Calculated properties

Compound & Symmetry & Method & Electron effective mass m* [m_0] \\
\hline
vanadium sulfide V3S5 & P1 & r2SCAN meta-GGA & 3.80 \\